| formula | space group | functional | remark | net magnetic moment [μB per atom] |
|---|---|---|---|---|
| InTe2 | Pnnm, #58 | r2SCAN+rVV10 | - | 0.00 |
| Ag8Hg3Sn4TaSe16 | P1 | r2SCAN+rVV10 | - | 0.00 |
| Zr2Sc3Sb3 | P6_3/mcm, #193 | r2SCAN+rVV10 | - | 0.00 |
| AlPd6 | R-3m, #166 | DFT-r2SCAN | - | 0.00 |
| EuPr5 | Cmmm, #65 | DFT-r2SCAN | 4f moments left out | 1.30 |
| Mg3Te2Se | Cmc2_1, #36 | r2SCAN+rVV10 | - | 0.00 |
| ZnMn7N2 | P4/mmm, #123 | DFT-r2SCAN | - | 1.16 |
| KGdSiS4 | P21/m | DFT-r2SCAN | the magnetic order is undecided | 0.00 |
| ZrRb2Br6 | Fm-3m, #225 | r2SCAN+rVV10 | - | 0.00 |
| AlInCu2Se4 | I-4, #82 | DFT-HSE06 | - | 0.00 |
| B82-Zr2Al | P63/mmc | r2SCAN+rVV10 | - | 0.00 |
| Sn3Au2 | P6_3/mmc, #194 | DFT-r2SCAN | - | 0.00 |
| Li13Mg3 | Amm2 | r2SCAN+rVV10 | - | 0.00 |
| Sr2Pt3In4 | P-62m | DFT-r2SCAN | - | 0.00 |
| Y4Ag3Ga | R-3m | DFT-r2SCAN | - | 0.00 |
| Ba24Te15SO72 | P3m1 | DFT-r2SCAN | - | 0.00 |